DFT results

DFT (PBEsol) gives a Na-for-Cu substitution in infinite-layer CaCuO₂ (1 in 8) a density of states within about 0.4 eV of the Fermi level of 0.167 states/eV per atom.

r2SCAN meta-GGA predicts that HfMn₂Pt₉ (P4/mmm) has a density of states within about 0.4 eV of the Fermi level of 0.636 states/eV per atom, a spin polarisation near the Fermi level of 18.63 % and a largest spin moment on one atom of 4.173 μB.

r2SCAN+rVV10 gives a neutral Nb vacancy (site 2 of 2) in Ti5Nb3C4 (Cm) (24-atom cell) a density of states within about 0.4 eV of the Fermi level of 0.555 states/eV per atom.

r2SCAN+rVV10 predicts that a neutral Pd vacancy in RuPdGaAl (Pmmm) (32-atom cell) has a density of states within about 0.4 eV of the Fermi level of 0.263 states/eV per atom.

r2SCAN+D3(BJ)+SOC gives a neutral missing Rh atom (6-fold site) in Ba₃Rh₇B₂ (C2/m) (36-atom cell) a density of states within about 0.4 eV of the Fermi level of 0.742 states/eV per atom.

HSE06 hybrid DFT predicts that YbBi2O4I (P4/mmm) has a density of states within about 0.4 eV of the Fermi level of 0.424 states/eV per atom.

HSE06 hybrid DFT predicts that a Ru-for-Rh substitution (next to 8 Pt and 4 Rh) in Rh₃Pt₄Pd (C2/m) (1 in 12) has a density of states within about 0.4 eV of the Fermi level of 1.095 states/eV per atom.

DFT-LDA predicts that Pb substituting for Sb (3-fold site) in YSb4Te7 (P-3m1) (1 in 12) has a density of states within about 0.4 eV of the Fermi level of 0.342 states/eV per atom.

r2SCAN meta-GGA gives a neutral missing Ti atom (site 3 of 3) in Ti₄Mo₃Al₉ (P4/mmm) (32-atom cell) a density of states within about 0.4 eV of the Fermi level of 0.577 states/eV per atom.

vdW-DF3-opt1 predicts that Ta₃Ag₂ (Fmmm) has a density of states within about 0.4 eV of the Fermi level of 0.595 states/eV per atom.

mBEEF predicts that ordered La₃GeTe₁.₅S₀.₅ (P1̄) has a density of states within about 0.4 eV of the Fermi level of 0.406 states/eV per atom.

HSE06 hybrid DFT predicts that BaAuO₂ (C2/m) has a density of states within about 0.4 eV of the Fermi level of 1.057 states/eV per atom.

r2SCAN meta-GGA gives LaScNi4 (F-43m) a density of states within about 0.4 eV of the Fermi level of 0.658 states/eV per atom.

r2SCAN+D4 gives CuSbF₆ (P3̄1c) a density of states within about 0.4 eV of the Fermi level of 0.553 states/eV per atom.

PBEsol+D3 predicts that a Cl-for-Te substitution in CuSbTe (P2₁3) (1 in 8) has a density of states within about 0.4 eV of the Fermi level of 0.508 states/eV per atom.

rVV10 gives Hf₂Sn₃Se₁₀ (C2/m) a density of states within about 0.4 eV of the Fermi level of 0.355 states/eV per atom.

HSE12 gives an Au-for-Hf substitution in HfNi₂Si₂ (I4/mmm) (1 in 5) a density of states within about 0.4 eV of the Fermi level of 0.286 states/eV per atom.

r2SCAN meta-GGA gives a Cu-for-Si substitution in B2 FeSi (1 in 16) a density of states within about 0.4 eV of the Fermi level of 0.232 states/eV per atom.

DFT-LDA predicts that Ti₉NbZn₂ (P4/mmm) has a density of states within about 0.4 eV of the Fermi level of 1.352 states/eV per atom.

DFT (PBEsol) predicts that a Ta-for-Zr substitution (site 1 of 4) in ordered Zr₀.₆₂₅Ti₀.₃₇₅N (Cmm2) (1 in 10) has a density of states within about 0.4 eV of the Fermi level of 0.374 states/eV per atom.

DFT-LDA gives a neutral missing Cu atom (next to 2 Au, 3 Cu and 5 Sn) in AuCu₅Sn₄ (P1) (30-atom cell) a density of states within about 0.4 eV of the Fermi level of 0.335 states/eV per atom.

LAK predicts that HfZr₂PtAu₂Al₃ (Amm2) has a density of states within about 0.4 eV of the Fermi level of 0.346 states/eV per atom.

HSEsol predicts that Mg₁₀LaPd₂ (P1̄) has a density of states within about 0.4 eV of the Fermi level of 0.433 states/eV per atom.

HSE06 hybrid DFT gives a neutral missing Ge atom in Sc₂V₂Ge₂N (I4/mmm) (35-atom cell) a density of states within about 0.4 eV of the Fermi level of 0.446 states/eV per atom.